DFT results

crystal & space group & system & theory & remark & result & measured \\
\hline
Na2TiTeO6 & R3 & biaxially strained by -0.8% in the (0001) plane & HSE06+BSE & - & exciton binding energy (lowest direct state) 1.028 eV; optical gap (lowest bright exciton) 3.651 eV; n_BSE(589 nm) 2.031 & - \\
ordered LuTa0.5Nb0.5O4 & P2 & - & HSE06+BSE & doubtful & exciton binding energy (lowest direct state) 1.022 eV; n_BSE(589 nm) 2.233 & - \\
BeCN2 & I-4m2 & [001] axis strained uniaxially by -1% & HSE06+BSE & - & exciton binding energy (lowest direct state) 1.255 eV; n_BSE(589 nm) 2.034 & - \\
ordered CaAl0.5Ga0.5TaO5 & C2 & - & HSE06+BSE & - & exciton binding energy (lowest direct state) 0.822 eV; optical gap (lowest bright exciton) 4.735 eV; n_BSE(589 nm) 2.062 & - \\
YSeO3F & P2_1/m & [100] axis strained uniaxially by -0.75% & G0W0+BSE & - & exciton binding energy (lowest direct state) 1.592 eV; optical gap (lowest bright exciton) 5.167 eV; n_BSE(589 nm) 1.757 & - \\
NaCl-type CsI & - & - & HSE06+BSE & - & exciton binding energy (lowest direct state) 0.731 eV; optical gap (lowest bright exciton) 4.084 eV; n_BSE(589 nm) 1.901 & CsI (Pm-3m): refractive index 1.8 (298 K, Tl-activated) \\
LaHfSbO6 & P312 & - & HSE06+BSE & doubtful & exciton binding energy (lowest direct state) 0.624 eV; n_BSE(589 nm) 1.968 & - \\
ClF & P2_1/c & at a pressure of 6 GPa & HSE06+BSE & - & exciton binding energy (lowest direct state) 1.751 eV & - \\
Ag2HfBr5Cl & Cm & - & HSE06+BSE & - & exciton binding energy (lowest direct state) 1.016 eV; optical gap (lowest bright exciton) 2.445 eV & - \\
Zr3SnO8 & P-43m & - & G0W0+BSE & - & exciton binding energy (lowest direct state) 0.694 eV; optical gap (lowest bright exciton) 5.058 eV; n_BSE(589 nm) 2.292 & - \\
AlGeO3 & P-31m & at a pressure of 10 GPa & G0W0+BSE & - & exciton binding energy (lowest direct state) 0.484 eV; optical gap (lowest bright exciton) 6.528 eV; n_BSE(589 nm) 1.798 & - \\
Li3PSe4 & P-43m & - & HSE06+BSE & - & exciton binding energy (lowest direct state) 1.353 eV & - \\
GaPOS3 & P1 & +2.4% uniaxial strain along [001], other dimensions held & G0W0+BSE & - & exciton binding energy (lowest direct state) 0.633 eV; optical gap (lowest bright exciton) 4.781 eV; n_BSE(589 nm) 2.200 & - \\
AlB2N3 & I-4m2 & at 1.5 GPa & HSE06+BSE & - & exciton binding energy (lowest direct state) 0.386 eV; optical gap (lowest bright exciton) 4.574 eV; n_BSE(589 nm) 2.219 & - \\
SbNO & I212121 & - & HSE06+BSE & - & exciton binding energy (lowest direct state) 0.709 eV; optical gap (lowest bright exciton) 2.208 eV & - \\
double perovskite Sr2AlTaO6 & Fm-3m & [001] axis strained uniaxially by +1.2% & HSE06+BSE & - & exciton binding energy (lowest direct state) 0.680 eV; n_BSE(589 nm) 2.116 & - \\